* sulfur on the oxygen site near the a-HfO$_{2}$/1L-MoS$_{2}$ interface, at a depth of 5.5 Å in amorphous HfO$_{2}$ from interface 2, 3-fold coordinated by Hf: HISS (remark: one site in one model; one charge is only metastable; not converged with the cell's size; its depth differs with its charge; the same calculation in HSE06 missed its lab check) (+2/+1) charge transition level above the VBM of monolayer MoS$_{2}$ 2.60 eV